Computed values

| Crystal | Space group | Case | Functional | Remark | Total oxygen spin population [electrons] | Total strontium spin population [electrons] | Total tantalum spin population [electrons] | Total zirconium spin population [electrons] |
|---|---|---|---|---|---|---|---|---|
| monoclinic ZrO2 | P21/c | Sr on Zr's site next to Ta on Zr's site, charge 0, spin 1/2, about C1 symmetry | r²SCAN on HSE06 geometries | this charge is never the stable one | 1.01 | 0.02 | 0.00 | -0.03 |